formula, space group, system, method, result
Ag7Mn, "P-1, #2", -, PBEsol, atomic volume 16 Å³/atom
silver(I) carbonate, "P2_1/m, #11", "Pb incorporated on the Ag sublattice (Pb_{Ag}), 1 in 12", r2SCAN, cell length a 3.208 angstrom; b-axis lattice constant 9.770 angstrom; lattice constant c 4.931 angstrom; ⟨d⟩ from the doped site to its 3 NNs 2.438 angstrom; lattice volume change on a per-atom basis 2.644 %